{"compound": "Ru(0001) with one hcp-bound O atom per four top-layer Ru atoms (2×2 periodicity)", "system": "intact adsorbed Si(nPr)(OMe)3, surface coverage 0.57 nm⁻²", "method": "r²SCAN on r²SCAN+rVV10 geometries", "surface work function in the presence of the adsorbate [eV]": 4.32}
{"compound": "clean Al(111)", "system": "adsorbed product of the step Ni(CO)4 → Ni(CO)3* + CO*, surface coverage 0.91 nm⁻²", "method": "r²SCAN on r²SCAN+rVV10 geometries", "remark": "the product may have lower forms", "surface work function in the presence of the adsorbate [eV]": 4.43}